MgCdGa₂Al₂O₈ [Imm2], [100] axis strained uniaxially by +1% | r2SCAN | conduction-band effective mass: 0.31 mₑ
Mg₂Cd₂S₃Se [P3m1] | PBEsol | conduction-band effective mass: 0.17 mₑ